Simulation summary

C-type scandium oxide, Sc-site Ta, substitutional on Wyckoff letter d (multiplicity 24), surrounded by 6 oxygen atoms averaging 2.12 Å away by r²SCAN (remark: this charge state isn't settled) → nearest-neighbour distance dNN of Ta (neighbour: O), charge -2 2.03 Å, off-centre displacement of the Ta atom at charge -2 0.49 Å
rhombohedral lanthanum aluminate, Al-site Ta by r²SCAN (remark: this charge state isn't settled) → nearest-neighbour distance dNN of Ta (neighbour: O), charge +1 1.99 Å, off-centre displacement of the Ta atom at charge +1 0.00 Å